formula	space group	system	theory	result
Ge3 Ni4 Si1	#31	+2% uniaxial strain along [001]	PET-OMat-S (machine-learned potential)	strain-induced change in total energy 1.565 meV per atom; stress along the uniaxial loading direction (positive for tension) 1.894 GPa
SbSBr	Pnma	+0.75% biaxial strain in the (001) plane	PBE+D3(BJ)	strain-induced change in total energy 0.358 meV per atom; mean in-plane stress σ∥ (positive = tensile) 0.332 GPa
Fe1 Ni3	#166	+1.5% biaxial strain in the (0001) plane	PET-OMat-S (machine-learned potential)	strain-induced change in total energy 5.888 meV per atom; mean in-plane stress σ∥ (positive = tensile) 5.502 GPa
Co3 Fe4 Pt1	#123	-2% biaxial strain in the (100) plane	EAM (force field)	strain-induced change in total energy 4.717 meV per atom; mean in-plane stress σ∥ (positive = tensile) -3.179 GPa
Na3Cl2Br	I4/mmm	+2% biaxial strain in the (110) plane	PW91	strain-induced change in total energy 2.643 meV per atom; mean in-plane stress σ∥ (positive = tensile) 0.849 GPa
Ge1 O8 Si2 Sn1	#1	+0.5% biaxial strain in the (001) plane	rigid-ion Morse (force field)	strain-induced change in total energy 0.021 meV per atom; mean in-plane stress σ∥ (positive = tensile) 0.064 GPa
O8 Si2 Ta1 Y1	#119	+2% uniaxial strain along [100], other dimensions held	SevenNet-l3i5 (machine-learned potential)	strain-induced change in total energy 5.024 meV per atom; stress along the uniaxial loading direction (positive for tension) 6.759 GPa
In3 N8 Sc2 Y3	#8	+1% biaxial strain in the (010) plane	PET-OMAD-S (machine-learned potential)	strain-induced change in total energy 2.674 meV per atom; mean in-plane stress σ∥ (positive = tensile) 3.351 GPa
Ge1 Si1 Sn1	#44	-0.8% biaxial strain in the (100) plane	GFN1-xTB (tight binding)	strain-induced change in total energy 1.175 meV per atom; mean in-plane stress σ∥ (positive = tensile) -0.857 GPa
θ-Al2O3	C2/m	-1% biaxial strain in the (001) plane	PET-MAD-S 1.6 (machine-learned potential)	strain-induced change in total energy 2.459 meV per atom; mean in-plane stress σ∥ (positive = tensile) -4.263 GPa
Ge2 Si1 Sn1	#115	-1% uniaxial strain along [100]	GFN1-xTB (tight binding)	strain-induced change in total energy 0.593 meV per atom; stress along the uniaxial loading direction (positive for tension) -0.741 GPa
N2 Si1 Zn1	#156	+2.4% biaxial strain in the (0001) plane	PBE+D3(BJ)	strain-induced change in total energy 13.74 meV per atom; mean in-plane stress σ∥ (positive = tensile) 8.406 GPa